Simulation summary

oxidation of the Si–Si bond in the silicon cluster model SiHF₂-SiH₃ by HO₂⁻ in aqueous solution, 3 additional explicit water molecules, 1 M etchant, stepwise oxidation by r2SCAN-D4/SMD//B3LYP-D4 (remark: this method missed its lab check; the change with temperature is unreliable; another path, with a much lower barrier, may be taken instead) => log10 of the pseudo-first-order Eyring rate constant per bond in s⁻¹ at 80 °C and 1 mol/L etchant 8.2
Si etch reaction in which HF(aq) and H₃O⁺(aq) cleave the Si-Si bond of the model cluster Si(SiH₃)F₂-SiH₃, 1 M pre-complexed etchant, +3 explicit H2O, associative route by r2SCAN-D4/SMD//B3LYP-D4 (remark: this method missed its lab check; the change with temperature is unreliable) => log10 of the reaction rate per bond in 1/s from the Eyring equation at 80 °C with the preassociated etchant complex at 1 M -4.5